Crystal & Space group & Case & Functional & Remark & Result \\
\hline
intermetallic SrCuGa₂Al & I4̄m2, #119 & - & r²SCAN & - & near-Fermi-level density of states (DOS, window half-width ≈ 0.2 eV) 0.330 states/eV per atom \\
intermetallic Ti₆Ta₂Mo & P3̄, #147 & - & r²SCAN & - & near-Fermi-level density of states (DOS, window half-width ≈ 0.2 eV) 0.995 states/eV per atom \\
intermetallic Rh₃Co₇ & Amm2, #38 & (010)-oriented surface, 12.8 Å film & PBEsol & - & near-Fermi-level density of states (DOS, window half-width ≈ 0.2 eV) 1.102 states/eV per atom; near-E_F spin polarization -37.32 %; highest spin moment of any atom 2.029 Bohr magnetons \\
MgRu₂Ge₂ (magnesium ruthenium germanide) & I4/mmm, #139 & - & MS-B86bl & - & near-Fermi-level density of states (DOS, window half-width ≈ 0.2 eV) 0.243 states/eV per atom \\
V₂MoO₆ (vanadium molybdenum oxide) & P4₂/mnm, #136 & (001)-oriented surface, 16.5 Å film & PBEsol+U & - & near-Fermi-level density of states (DOS, window half-width ≈ 0.2 eV) 0.150 states/eV per atom; near-E_F spin polarization 100 %; highest spin moment of any atom 1.719 Bohr magnetons \\
Nb₂CuC MAX phase & - & (112̄0)-oriented surface, 4.7 Å film & r²SCAN & - & near-Fermi-level density of states (DOS, window half-width ≈ 0.2 eV) 0.750 states/eV per atom \\
Ir8Ni3 & C2/m & (001) surface, 9.3 Å film & optB88-vdW & - & near-Fermi-level density of states (DOS, window half-width ≈ 0.2 eV) 1.697 states/eV per atom \\
La₆RuTe₅ (lanthanum ruthenium telluride) & C2/m, #12 & (010)-oriented surface, 13.4 Å film & SCAN+rVV10 & - & near-Fermi-level density of states (DOS, window half-width ≈ 0.2 eV) 0.756 states/eV per atom \\
intermetallic Sc₄CoCu₃ & P4/mmm, #123 & (110)-oriented surface, 8.9 Å film & HSE06 & doubtful & near-Fermi-level density of states (DOS, window half-width ≈ 0.2 eV) 0.525 states/eV per atom \\
intermetallic MnCo₄Ni₄ & - & (100)-oriented film, about 11 Å thick (on the ordered crystal's own axes), with Pt for the outermost Ni & r²SCAN & - & near-Fermi-level density of states (DOS, window half-width ≈ 0.2 eV) 0.884 states/eV per atom; near-E_F spin polarization -73.17 %; highest spin moment of any atom 3.752 Bohr magnetons \\
Ti₆CoS₂ (titanium cobalt sulfide) & P6̄2m, #189 & (101̄0)-oriented surface, 5.8 Å film & HSE06 & - & near-Fermi-level density of states (DOS, window half-width ≈ 0.2 eV) 0.797 states/eV per atom \\
η-Ti₃N₂ & - & - & mTASK & - & near-Fermi-level density of states (DOS, window half-width ≈ 0.2 eV) 0.310 states/eV per atom \\
V₆Ga₂C (vanadium gallium carbide) & - & (101)-oriented film, about 9 Å thick (on the ordered crystal's own axes), with W for the outermost V & PBEsol & - & near-Fermi-level density of states (DOS, window half-width ≈ 0.2 eV) 0.830 states/eV per atom \\
intermetallic YTi₂Ir₂ & - & (100)-oriented film, about 8 Å thick (on the ordered crystal's own axes) & r²SCAN & - & near-Fermi-level density of states (DOS, window half-width ≈ 0.2 eV) 1.232 states/eV per atom \\
La₂AlSi (lanthanum aluminum silicide) & P2₁/m, #11 & (100)-oriented surface, 11.7 Å film & HSE06 & - & near-Fermi-level density of states (DOS, window half-width ≈ 0.2 eV) 0.919 states/eV per atom \\
intermetallic Rh₂NiAl₄ & R3̄m, #166 & (0001)-oriented surface, 6.7 Å film & HSE06 & - & near-Fermi-level density of states (DOS, window half-width ≈ 0.2 eV) 0.339 states/eV per atom \\
CuO (copper oxide) & I4/m, #87 & (100)-oriented surface, 3.4 Å film & PBEsol & - & near-Fermi-level density of states (DOS, window half-width ≈ 0.2 eV) 0.622 states/eV per atom \\
InGeTe3 & P21/m & (010) surface, 10.6 Å film & LDA & - & near-Fermi-level density of states (DOS, window half-width ≈ 0.2 eV) 0.500 states/eV per atom \\
intermetallic HfTiMoCo & F4̄3m, #216 & (110)-oriented surface, 8.8 Å film & LDA & - & near-Fermi-level density of states (DOS, window half-width ≈ 0.2 eV) 1.202 states/eV per atom \\
Zr₂PtGe (zirconium platinum germanide) & - & (010)-oriented film, about 8 Å thick (on the ordered crystal's own axes) & r²SCAN & - & near-Fermi-level density of states (DOS, window half-width ≈ 0.2 eV) 0.701 states/eV per atom \\
PdAuSb₂ (palladium gold antimonide) & - & (101̄0)-oriented film, about 15 Å thick, with Sn for the outermost Sb & PBEsol & - & near-Fermi-level density of states (DOS, window half-width ≈ 0.2 eV) 0.436 states/eV per atom \\
intermetallic Zr₂Sn & I4/mcm, #140 & (101)-oriented surface, 10.9 Å film & v2-sregTM & - & near-Fermi-level density of states (DOS, window half-width ≈ 0.2 eV) 0.822 states/eV per atom \\
La₂AgSi₃ (lanthanum silver silicide) & P6̄m2, #187 & (112̄0)-oriented surface, 4.2 Å film & r2SCAN+SOC & - & near-Fermi-level density of states (DOS, window half-width ≈ 0.2 eV) 0.476 states/eV per atom \\
Sc₅As₄S & I4/m, #87 & (100)-oriented surface, 8.5 Å film & r²SCAN & - & near-Fermi-level density of states (DOS, window half-width ≈ 0.2 eV) 0.296 states/eV per atom \\